At the r2SCAN meta-GGA level, monoclinic zinc tantalum vanadium oxide (ZnTaVO6) (Cm, monoclinic) (remark: doubtful: the cell and its end members may not have kept one structure) shows a ΔE_mix vs. C2/m ZnV2O6 and C2/m ZnTa2O6 of 11.41 meV per atom.